First-principles data

- the aqueous oxidation of the Si-Ge bond of Si(OH)3-Ge(SiH3)3 (a cluster model of SiGe) by H2O2, 3 further explicit waters, etchant at 1 mol/L, multistep oxidation: ωB97M-V/SMD//B3LYP-D4 (remark: this method missed its lab check; ωB97M-V's barriers for Ge and SiGe are far above those from measured etch rates) ΔG‡(25 °C, largest rise from reactants or any earlier minimum) 86.1 kJ/mol, log10(k_Eyring/s⁻¹) per bond at 25 °C with 1 mol/L etchant -2.3, common logarithm of the per-bond second-order rate constant k_2 in L mol⁻¹ s⁻¹ (Eyring theory, 25 °C, infinite dilution) -2.3
- fluorite calcium difluoride, calcium vacancy defect (VCa), total magnetic moment 1 μB for q = +1 and 0 μB for q = 0: DD-r²SCAN (remark: one vibration describes it poorly; such values missed their lab check) Huang–Rhys factor S for relaxation in charge state +1 from the geometry of charge state 0 71, ħΩ (charge +1, +1/0 configuration coordinate) 33 meV, Huang–Rhys factor S for relaxation in charge state 0 from the geometry of charge state +1 120, ħΩ (charge 0, +1/0 configuration coordinate) 32 meV, full width at half maximum of the emission band at 0 K for electron capture at charge +1 0.90 eV